Computed values

## Mg3IrCu intermetallic in Cmcm, (100) face, 4.4 Å film
HSE06 hybrid DFT results
remark: doubtful
density of states within about 0.2 eV of the Fermi level: 0.511 states/eV per atom